DFT results

[SCAN] Cd2HgS3 (P3m1), (11-20) surface, 8.3 Å film: ionization potential = 6.1 eV
[PBEsol] HgGeSe(010) (P21/m, #11), 7.9 Å thick film: ionization potential = 4.6 eV
[r2SCAN] SrNi2ZnF8(100) (Cmmm, #65), 10.2 Å thick film: ionization potential = 7.4 eV
[HISS] Ba3GeO (Pnma), (001) surface, 7.4 Å film: ionization potential = 1.8 eV
[r2SCAN] KClF2(11-20) (R-3m, #166), 6.5 Å thick film: ionization potential = 6.5 eV
[PBEsol] GaTaO4(100) (C2/m, #12), 12.0 Å thick film: ionization potential = 4.7 eV
[r2SCAN] LiSeAsS(010) (Cm, #8), 5.3 Å thick film: ionization potential = 5.6 eV
[PBEsol] K3BP2(110) (C2/c, #15), 12.3 Å thick film: ionization potential = 2.9 eV
[rVV10] gamma-PdCl2 (P21/c, #14), free-standing 2D crystal, 4 ML: ionization potential = 6.5 eV
[r2SCAN+D4] ThCuPO(100) (P4/nmm, #129), 7.7 Å thick film: ionization potential = 3.2 eV
[HLE16] SrZrO3(001) (C2/c, #15), 8.3 Å thick film: ionization potential = 7.1 eV
[HISS] Rb2NiCl5(100) (I4mm, #107), 7.0 Å thick film: ionization potential = 8.1 eV
[r2SCAN] Rb2AgNbS4, (010) film, about 14 Å thick, with Te for the outermost S: ionization potential = 5.1 eV
[LDA] CdZn3S4(11-20) (R3m, #160), 5.8 Å thick film: ionization potential = 6.2 eV
[PBEsol] CdHg2S3 (Imm2), (100) surface, 10.4 Å film: ionization potential = 5.6 eV
[HSE06] SnZnTe2, sheet (remark: doubtful): ionization potential = 6.2 eV